First-principles data

- monoclinic Pt3Si in C2/m, ε_biax = -1% in the (100) plane: r2SCAN meta-GGA average volume per atom 14.8 Å^3/atom